Simulation summary

HISS + transition-state theory with a kT/h prefactor gives a threefold-coordinated Si with two O and one Si neighbours and an unpaired dangling bond, near the SiO₂/Si(001) interface (model 2) (0.9 Å into the amorphous SiO2 from interface 1, total charge 0, reaction: Si-H + NH3 → Si-NH2 + H2) (remark: one path at one site in one model; not checked against measurements) a log10(k_forward [s⁻¹]), ZPE included, at 125 °C of -3.5, a log10(k_forward [s⁻¹]), ZPE included, at 400 °C of 3.4, a log10 of the ZPE-corrected reverse rate constant in s⁻¹ at 125 °C of 1.1 and a log10 of the ZPE-corrected reverse rate constant in s⁻¹ at 400 °C of 6.2.